| Formula | System | Method | Remark | Result |
|---|---|---|---|---|
| monoclinic ZrO2 | F(O)–Hf(Zr) complex, charge 0, spin 1/2, on the O site with 3 Zr at a mean 2.09 Å, about C1 symmetry, nucleus: Hf with 6 O at 2.04 to 2.24 Å and 1 F at 2.12 Å, part of the defect, 4.18 Å from the atom with the most spin | r2SCAN on HSE06 geometries | - | Voronoi spin population of the atom 0.003 electrons |
| the gas-phase protolysis Rh(C2H4)2(acac) + HI → Rh(C2H4)2I + Hacac | Hacac: acetylacetone (enol), acac: acetylacetonate | PW6B95-D3(BJ)//ωB97X-D3(BJ) | the same calculation in ωB97M-V missed its lab check on transition metals' reaction enthalpies | ΔrH(298 K) 25.1 kJ/mol |
| gaseous V(NHMe)4 | name: tetrakis(methylamido)vanadium | binary-encounter-Bethe (BEB) theory on Hartree-Fock orbitals with an ωB97M-V threshold | not checked against measurements | Maxwellian EII rate coefficient at kT_e = 2 eV 7.3e-16 m³/s; Maxwellian EII rate coefficient at kT_e = 3 eV 5.2e-15 m³/s; Maxwellian EII rate coefficient at kT_e = 5 eV 3.2e-14 m³/s; Maxwellian EII rate coefficient at kT_e = 10 eV 1.6e-13 m³/s |
| initially bare 4H-SiC(11-20) after adsorption of 7.5 Cl per nm² | removal of one surface atom as SiCl4(g), in-plane supercell area: 1.07 nm2 | RPBE//r2SCAN+rVV10 | not checked against measurements; an upper bound | energy required for removal at the least strongly held site found, any ligands being taken from the surface 1.02 eV |